Calculated properties

the study of adsorption in HSE06 (starting from r2SCAN's structures) gives the (110) facet of Ga2SiS [I-42d] an adsorption energy E_ads of CO calculated with the HSE06 hybrid functional of -0.22 eV.